DFT results

With r2SCAN, we obtain for Pd₄SiZn₃ in Im3̄m, #229 a formation energy per atom of -0.53 eV atom⁻¹.
With r2SCAN, we obtain for the (110) facet of CaPt₁₂Zn₃ in Im3̄m, #229 a surface energy γ of 1.74 J m⁻².
With PBEsol, at the excited state's structure, we obtain for Al₁₃Ca₃Gd₉N₄O₄₄Si₇ in C2, #5 a depth of the Ce³⁺ 5d level below the conduction band minimum of 0.65 eV.
Calculations on the (112̄1) facet of ordered Cd₀.₇₅Zn₀.₂₅Te in P3m1, #156 with r2SCAN+rVV10 yield a surface energy γ of 0.44 J m⁻².
Calculations on pyrochlore Y2Hf2O7 in Fd-3m with r2SCAN+U yield a formation energy per atom of -3.93 eV atom⁻¹.
Calculations on α-cristobalite GeO2 in P41212 with r2SCAN yield a formation energy per atom of -1.75 eV atom⁻¹. As measured, GeO2 (amorphous) has a formation enthalpy of -128.4 kcal/mol (298 K).
Calculations on MoN₄Ti₃ in Pm3̄m, #221 with r2SCAN yield a bulk modulus B of 312 GPa.
With r2SCAN, we obtain for MgO₆Y₂Zr in P2₁/c, #14 a mean atomic volume of 12.2 A^3/atom.